Calculated properties

Task: estimate the r2SCAN+rVV10//rev-vdW-DF2 result for NH(ads) on RuAl(100) with Al termination (remark: the same calculation in rev-vdW-DF2 missed its lab check).
Answer: energy of formation from NH3(g) and H2(g) -0.14 eV